Computed values

Task: estimate the r2SCAN on HSE06 geometries result for Be on C's site next to interstitial H in C in Fd-3m (charge 0, spin 1/2, about Cs symmetry, nucleus: C with 4 C at 1.50 to 1.56 Å, 1.5 Å from the atom with the most spin) (remark: probably depends on the cell's size; in a test radical the isotropic part was over 25% off the all-electron value).
Answer: isotropic ¹³C hyperfine coupling a -6.00 MHz and axial ¹³C hyperfine coupling b (A∥ = a + 2b) 2.32 MHz

Q: What does r2SCAN+rVV10//rev-vdW-DF2 give for the reaction Ti(N(CH3)2)3(Cp)* → Ti(CH3NCH2)(N(CH3)2)2(Cp)* + H* on Si/Ti-terminated C54-TiSi2(131) (axes a < b < c) (remark: the same calculation in rev-vdW-DF2 missed its lab check; an adsorbate's ring lies on the surface, and has nearly left its metal; the barrier may be too low, as DFT didn't follow the whole path)?
A: The activation barrier from the adsorbed reactant is 1.10 eV.

Q: What does HSE06 ΔSCF on r2SCAN+rVV10 geometries give for a C atom (bonded to 3 H and C; one of 6 alike) of intact adsorbed SiH2(NHtBu)2 on dried amorphous SiO2, with strained, exposed Si and 1.4 free OH per nm² (coverage 0.69 per nm²) (remark: not checked against measurements; one small patch, and a learned potential made the glass; the surface is metastable, as it has a lower form)?
A: The core-level C 1s binding-energy shift (relative to C bonded to 3 H and C in gaseous SiH2(NHtBu)2) is 0.68 eV.

Task: estimate the harmonic transition-state theory on RPBE//rev-vdW-DF2 result for the elementary step IrF6* → IrF5* + F* on IrAl(110) (Al/Ir termination, CH3 precoverage 6.8 nm⁻²) (lateral cell area: 1.02 nm²) (remark: an adsorbed state may be short-lived; the saddle has no imaginary mode on a rigid slab; may be too fast, as any rise to the separated fragments isn't counted).
Answer: log10 of the forward rate constant in s⁻¹ (200 °C) 12.9, log10 of the forward rate constant in s⁻¹ (300 °C) 12.9 and log10 of the forward rate constant in s⁻¹ (400 °C) 12.9

Q: What does rev-vdW-DF2 give for Al(N(CH3)2)(iPr-amd) adsorbed on Al-terminated Ni2Al3(10-11) (iPr-amd: N,N'-diisopropylacetamidinate)?
A: The shortest bond from adsorbate Al to surface Al is 2.52 Å, the shortest bond from adsorbate C to surface Al is 2.07 Å, the shortest bond from adsorbate N to surface Al is 2.03 Å, the Al-C bond length within the adsorbate is 2.52 Å, the longest C-C bond length within the adsorbate is 1.53 Å and the longest Al-N bond length within the adsorbate is 1.98 Å.

Q: What does HSE06 ΔSCF on r2SCAN+rVV10 geometries give for a surface O atom (bonded to 2 Hf, and to Al of the adsorbate; 0.2 Å below the adsorbate-free surface's top heavy atom) beside the adsorbed product of the step O-H* + AlCl3 → O-AlCl2* + HCl on hydroxylated monoclinic HfO2(001), with 7.6 bridging OH per nm² (coverage 0.95 per nm²) (remark: its lab check passed, but had no case like this; the product may have lower forms)?
A: The core-level O 1s binding energy (from the vacuum level of the adsorbate-free surface, calibrated to one measured line) is 535.79 eV and the core-level O 1s binding-energy shift (relative to the substrate's own line) is 0.48 eV.

Q: What does r2SCAN+rVV10 give for the band of the umbrella of CH3 bonded to C (mixed with the antisymmetric deformation of CH3 bonded to C; one mode per cell) at the reacting site after the step Pt(MeCp)Me3 → Pt(MeCp)Me2* + Me* on bare Ir(111) (1.0 nm² cell) (remark: not checked against measurements; other bonds also changed, which the equation doesn't show; the product may have lower forms)?
A: The infrared intensity (per cell, field normal to the surface) is 2.5 km/mol.

Task: estimate the HISS + one-dimensional multiphonon theory with HSE06 coupling result for N on O's site in monoclinic ZrO2 in P21/c (on the O site with 3 Zr neighbours at a mean 2.09 Å, net spin 1 μB at charge +2 and 0 μB at charge +1, in a metastable form at charge +1) (remark: it has rearranged away from the named sites; one charge is never the lowest (negative U); other routes probably dominate; depends on where the coupling is taken; such values missed their lab check badly, and real capture can be far faster).
Answer: direct multiphonon capture cross-section at 300 K (electron capture at charge +2) 9.7e-23 cm²